Calculated properties

Task: estimate the r2SCAN on HSE06 geometries result for Cu_Ti in rutile (titania) (charge -2, spin 1/2, about C2h symmetry, nucleus: Ti with 6 O at 1.85 to 2.12 Å, 3.44 Å from the atom with the most spin, mean of 2 alike) (remark: not checked against measurements).
Answer: C_Q(⁴⁷Ti) -12.9 MHz